trigonal CdMgSeS in P3m1, trigonal | r2SCAN meta-GGA | compression modulus: 54 GPa
monoclinic FeMgCaNaSi4O12 in C2, monoclinic | r2SCAN+U | compression modulus: 118 GPa